Cu3InTe4 (space group #115) / Boltzmann equation in r2SCAN (remark: without scattering by electrons; metallic, and in good metals electrons carry most of the heat; the lattice part leaves out scattering by electrons, so may be too high) / lattice thermal conductivity anisotropy κ_max/κ_min at 300 K (r2SCAN): 1.49 / lowest directional κ_L at 300 K (r2SCAN): 5.25 W m-1 K-1 / isotropic average of the lattice thermal conductivity tensor at 300 K (Boltzmann transport, r2SCAN meta-GGA): 6.97 W m-1 K-1
La2IrO6 (space group #14) / Boltzmann equation in r2SCAN (remark: without scattering by spins) / lattice thermal conductivity anisotropy κ_max/κ_min at 300 K (r2SCAN): 1.3 / lowest directional κ_L at 300 K (r2SCAN): 2.76 W m-1 K-1 / isotropic average of the lattice thermal conductivity tensor at 300 K (Boltzmann transport, r2SCAN meta-GGA): 3.07 W m-1 K-1